Simulation summary

1. TiSi$_2$(021) (Cmcm)/MgTe(10$\bar{1}$0) (P6$_3$mc) junction: r2SCAN+rVV10 shortest distance across 2.63 Å, interface dipole 0.22 eV